DFT results

moganite (O₂Si) was studied in GGA-PBEsol, where its orientationally averaged effective hole mass (harmonic average) equals 2.920 m0.

Within DFT-LDA, Al₃BN₆Sc₂ (Cm) is found to have an orientationally averaged effective hole mass (harmonic average) of 3.948 m0.

Mg₂O₆SiTi (R3) was studied in GGA-PBE, where its orientationally averaged effective hole mass (harmonic average) equals 1.690 m0.

Within DFT-LDA, AgCl₂Na (P3m1) is found to have an orientationally averaged effective hole mass (harmonic average) of 1.313 m0.